Formula	Symmetry	System	Theory	Share of the equilibrium shape on {0001} [%]
gadolinium oxide chloride	P-6m2, hexagonal	face: (0 0 1)	r²SCAN	43